Calculated properties

r2SCAN on HSE06 geometries gives the H_i–N_i complex in gallium nitride (GaN) (charge +1, spin 1/2, about C1 symmetry, nucleus: N with 1 H at 1.03 Å, 1 N at 1.34 Å and 2 Ga at 1.97 to 1.99 Å, part of the defect, 1.34 Å from the atom with the most spin) a CQ(¹⁴N) of 2.96 MHz and a ∫(ρ↑ − ρ↓) dV over the atom's Voronoi cell of 0.165 electrons.
r2SCAN-D4//ωB97X-D3(BJ) gives gaseous MoO2ClI (name: chloroiododioxomolybdenum) (remark: not checked against measurements; includes a large, rough spin-orbit shift) an adiabatic IE of 10.11 eV.
r2SCAN+rVV10 gives Al5/Al(111) (unreacted adsorbed state) (remark: this method missed its lab check) an energy of the heaped or upright form less the flat-lying form of 0.48 eV.
PBEsol on HSE06 geometries gives a Ga vacancy with added 2 H (charge -1; 2.0 Å into the amorphous InGaZnO4 from the interface; nearest its centre are H at 1.0 Å, H at 1.1 Å and O at 1.6 Å) in a stack of a-Al2O3/a-InGaZnO4 stack (remark: atoms' shifts narrowly missed their lab check; one small model of the interface; includes a wider rearrangement of the stack; a lower structure may be missing) an initial-state O 1s BE with the defect minus that without it, for one atom 4.0 Å from the defect center of -0.16 eV.
r2SCAN+rVV10 predicts that trivalent Si center back-bonded to two N atoms and one O atom near the Si(001)/Si4O5N2 interface (1.9 Å into the amorphous Si4O5N2 from interface 1, total charge 0, reaction: Si• + HCl → Si-Cl + H) (remark: one path at one site in one model; an end point may not be fully relaxed; not checked against measurements) has a forward reaction barrier of 0.85 eV, a backward barrier of 0.52 eV and a reaction energy, ΔE of 0.33 eV.
r2SCAN+rVV10 gives one CH4 molecule in Si4O5N2 glass (at the bottleneck of a single glass model, ring made of 6 Si, 1 N and 5 O, centered 1.97 Å from the nearest atom of the undeformed glass, closest gas–glass pair H–N at 2.04 Å) (remark: a learned potential made the glass) a hop distance over the barrier of 7.5 angstrom, a maximum host-atom displacement between the endpoints of the migration step of 0.2 angstrom, a saddle-point energy of that single hop relative to its higher-energy endpoint (lower-precision settings) of 2.60 eV and an ETS − E(deeper site) for that single hop at coarser settings of 3.13 eV.
r2SCAN+rVV10 predicts that the 180° domain wall on (21-30) in wurtzite ZnO (an IDB* with a kink every 2½ cells, whose step moves those kinks, at +2% biaxial strain across the polar axis) (remark: not checked against measurements) has a domain-wall energy of 177.9 mJ/m², a ΔE‡ for a one-step displacement of the whole domain wall, per wall area of 64.5 mJ/m² and a difference in polarization between the domains on either side of the wall of 152.5 μC/cm2.
HSE06 band edges on the r2SCAN+rVV10 line-up predicts that a short-circuited metal-ferroelectric-metal capacitor of P4mm KNbO3(001) with SrO-terminated SrIrO3(001) as the metal (tFE = 17 cation layers, NbO2-terminated, cubic perovskite SrIrO3 strained to the FE lattice, sharp interfaces, single domain) (remark: this method missed its lab check; sensitive to the k-mesh; carriers spilled into the film in r2SCAN+rVV10, so barriers and fields reflect a pinned band edge, not the interface) has an electron Schottky barrier height with polarization pointing away from the interface of 0.30 eV, an EC − EF at the interface that the polarisation points towards of -0.29 eV, a hole barrier Φh at the interface with negative bound polarization charge of 2.60 eV and a Φp (P pointing toward the interface) of 3.20 eV.